Simulation summary

Task: estimate the LDA result for tetragonal CaIrSi3 [I4mm] (remark: doubtful: it includes the strain energy of another functional's geometry).
Answer: energy of formation -0.68 eV per atom

Task: estimate the PBE result for a sheet of Sb2Te3.
Answer: theoretical smallest direct gap 0.804 eV